We ran MACE-MPA-0 (machine-learned potential) on monoclinic ZnSiPSb (space group Cc, no. 9) and found that its VRH shear modulus G is 29.64 GPa, its VRH-averaged elastic modulus E is 77.63 GPa, its Poisson's ratio (Voigt–Reuss–Hill average) is 0.310, its longitudinal sound velocity vl (polycrystalline) is 4.957 km s⁻¹, its vt (polycrystal) is 2.602 km s⁻¹ and its Debye characteristic temperature from elastic data is 303.1 K.
When tetragonal Ca2TiGeO6 (space group I4/m, no. 87) is calculated with MS2, the energy at which optical absorption first reaches 10 per micrometre is 3.891 eV, the reflectance at 589 nm is 15.46 %, the RI at 589 nm is 2.296, the k at 589 nm is 0.000, the RI at 193 nm is 2.189 and the k at 193 nm is 0.724.
When orthorhombic nickel palladium silicide Ni2Pd2Si (space group Cmmm, no. 65) is calculated with r²SCAN, the DOS within ~0.2 eV of EF is 0.639 states/eV per atom.
We ran PET-OMat-S (machine-learned potential) on C15 ZrMn2 (space group Fd-3m, no. 227) and found that its volume is 14.5 Å³/atom.
When rhombohedral Pb2SiC (space group R3m, no. 160) (under 0.5 GPa pressure) is calculated with GGA-PBEsol, the volume is 21.0 Å³/atom.
When orthorhombic uranium technetium carbide UTcC2 (space group Pnma, no. 62) (shear strain of +1.5% between the [001] and [100] directions) is calculated with GGA-PBEsol, the DOS within ~0.4 eV of EF is 1.157 states/eV per atom, the strain energy is 1.235 meV atom⁻¹ and the shear stress τ is 2.281 GPa.
When rhombohedral yttrium scandium oxide Y3ScO6 (space group R3, no. 146) (under uniaxial strain of +1.6% in the [0001] direction, other dimensions fixed) is calculated with GGA-PBEsol, the calculated minimum direct band gap is 4.678 eV.
When monoclinic strontium chromium niobium oxide Sr2CrNbO6 (space group C2/m, no. 12) (FM state) is calculated with r²SCAN (remark: doubtful: it includes the strain energy of another functional's geometry), the E_form is -3.11 eV per atom.
We ran r²SCAN on monoclinic cesium potassium chromium telluride CsK2Cr3Te6 (space group C2/m, no. 12) (FM state) and found that its E_form is -0.79 eV per atom.
We ran evGW@r2SCAN on RbKP6 (space group P4/nbm) and found that its calculated electronic band gap is 3.08 eV.
We ran HSE on orthorhombic intermetallic Ni3Cu3Ga2 (space group Pmmm, no. 47) and found that its VRH shear modulus G is 68.90 GPa, its VRH-averaged elastic modulus E is 180.7 GPa, its Poisson's ratio (Voigt–Reuss–Hill average) is 0.311, its longitudinal sound velocity vl (polycrystalline) is 5.296 km s⁻¹, its vt (polycrystal) is 2.773 km s⁻¹ and its Debye characteristic temperature from elastic data is 406.5 K.
We ran r²SCAN on orthorhombic Cu2ZnTiS2Se2 (space group Fmm2, no. 42) and found that its vt (polycrystal) is 2.135 km s⁻¹ and its Debye characteristic temperature from elastic data is 262.7 K.